Computed values

With DFT (LDA), we obtain for In4GaAlAs6 in P1 a cell parameter a of 4.171 Å, a cell parameter along the b axis of 8.343 Å and a c-axis length of 9.325 Å.
With DFT (LDA), we obtain for the As_O defect (5-fold site) in BST50 in I4mm (4.17% As doping) a net magnetic moment of the simulation cell (spin only) of 1 Bohr magnetons and a largest atomic spin magnetic moment of 0.599 Bohr magnetons.
With MACE-MPA-0 (machine-learned potential), we obtain for AlGa5N6 in P31m an isotropic shear modulus μ (Hill approximation) of 102.5 GPa, an aggregate Young's modulus Y (VRH) of 253.0 GPa, an excess enthalpy over a mechanical mixture of P63mc AlN and P63mc GaN of -0.126 meV per atom, a ν (Hill average) of 0.234, an empirical-model Hv of 15.48 GPa and an aggregate compressional wave velocity VP of 7.312 km s⁻¹.
Calculations on TaMoCo2 (110) in Pmmm (4.3 Å thin film) with DFT-PBEsol yield a density of electronic states g(E) within roughly 0.2 eV on either side of the Fermi level of 1.371 states/eV per atom.